LDA predicts that WMoRu2 in Pmmm (remark: without LO-TO splitting) has a maximum zone-center phonon frequency (no LO-TO splitting) of 233 cm⁻¹. SevenNet-0 (machine-learned potential) gives orthorhombic ordered Hg0.6Zn0.4Se0.4Te0.6 in Imm2 (remark: without LO-TO splitting) a maximum zone-center phonon frequency (no LO-TO splitting) of 170 cm⁻¹.